First-principles data

monoclinic Sr4GaCN5(001) slab [P2_1/c], outermost layer 2 Sr, subsurface N, from the bulk band edges
functional: hybrid DFT (HSE06)
CBM depth below vacuum: -0.30 eV

Ruddlesden-Popper Al2La2SrO7, La-site vacancy (VLa), at the allowed chemical potentials that minimize its formation energy
functional: r2SCAN with HSE06 band edges
remark: further charges may be stable
E_form (EF at midgap): 1.77 eV

tetragonal GaInAg2S4 [I-4], S-site N (NS)
functional: r2SCAN with HSE06 band edges
number of unpaired electrons in the 0 charge state: 1
number of unpaired electrons in the -1 charge state: 0.00

antiperovskite Ca3BiN [Pm-3m], interstitial Bi, in the growth that favours it most
functional: r2SCAN with HSE06 band edges
E_form (EF at midgap): 4.71 eV